Simulation summary

We ran RPBE on NiFeB (Fmmm) and found that its density of electronic states g(E) within roughly 0.2 eV on either side of the Fermi level is 0.751 states/eV per atom, its spin polarisation near the Fermi level is -17.48 % and its maximum local spin moment is 1.867 μB.
We ran DFT (PBE) on mercurous tungstate (Hg2WO4) (I4/mmm) (using the Hg2CrO4 cell parameters) and found that its density of electronic states g(E) within roughly 0.2 eV on either side of the Fermi level is 0.328 states/eV per atom.
When Ga2NAs (R3m) is calculated with rSCAN, the density of electronic states g(E) within roughly 0.2 eV on either side of the Fermi level is 0.109 states/eV per atom.
We ran DFT (PBE) on Ti2CSi (R-3m) and found that its density of electronic states g(E) within roughly 0.2 eV on either side of the Fermi level is 0.463 states/eV per atom and its average Fermi velocity is 4.105 10⁵ m/s.
When BiTe (F-43m) is calculated with PBE+D3, the density of electronic states g(E) within roughly 0.2 eV on either side of the Fermi level is 0.793 states/eV per atom, the average Fermi velocity is 6.510 10⁵ m/s and the relative energy E_rel (reference: P-3m1 structure) is 462.5 meV per atom.
When hcp titanium is calculated with rev-vdW-DF2, the density of electronic states g(E) within roughly 0.2 eV on either side of the Fermi level is 1.080 states/eV per atom.
We ran DFT-LDA on Pd2Ga (P-62m) and found that its density of electronic states g(E) within roughly 0.2 eV on either side of the Fermi level is 0.424 states/eV per atom.
We ran DFT-LDA on ditungsten nitride (W2N) (P4_2/mnm) and found that its density of electronic states g(E) within roughly 0.2 eV on either side of the Fermi level is 0.623 states/eV per atom.
When NiFeB2 (Imma) is calculated with DFT (PBEsol), the density of electronic states g(E) within roughly 0.2 eV on either side of the Fermi level is 0.426 states/eV per atom, the spin polarisation near the Fermi level is -38.42 % and the maximum local spin moment is 0.806 μB.
We ran DFT (r2SCAN) on In2Co3Te2 (R-3m) and found that its density of electronic states g(E) within roughly 0.2 eV on either side of the Fermi level is 0.423 states/eV per atom, its spin polarisation near the Fermi level is -30.34 % and its maximum local spin moment is 1.413 μB.
We ran revPBE on Re2TaTi (Pmmm) ((010) biaxial strain, ε∥ = +2%, ε⊥ = 0) and found that its density of electronic states g(E) within roughly 0.2 eV on either side of the Fermi level is 0.515 states/eV per atom.
We ran DFT (PBEsol) on TaWMo3As5 (P3m1) and found that its density of electronic states g(E) within roughly 0.2 eV on either side of the Fermi level is 0.456 states/eV per atom.
When tin antimonide (SnSb) (P4/mmm) (uniaxial strain ∥ [110]: -0.75%) is calculated with DFT (PBE), the density of electronic states g(E) within roughly 0.2 eV on either side of the Fermi level is 0.566 states/eV per atom, the E_strain is 0.141 meV per atom and the axial stress under uniaxial loading (tensile positive) is -0.156 GPa.
We ran DFT (PBEsol) on Al7Cd (P4/mmm) and found that its density of electronic states g(E) within roughly 0.2 eV on either side of the Fermi level is 0.420 states/eV per atom.
We ran DFT (r2SCAN) on Pt3Pd2 (I4/mmm) (using the Pd2Ni3 cell parameters) and found that its density of electronic states g(E) within roughly 0.2 eV on either side of the Fermi level is 1.310 states/eV per atom.
When AgHf2 (I4/mmm) is calculated with DFT (PBE), the density of electronic states g(E) within roughly 0.2 eV on either side of the Fermi level is 0.410 states/eV per atom and the average Fermi velocity is 4.694 10⁵ m/s.